Computed values

Task: estimate the r2SCAN meta-GGA result for chalcopyrite zinc silicon arsenide (elements: As and Si).
Answer: energy of the cheapest swap of As and Si 1.78 eV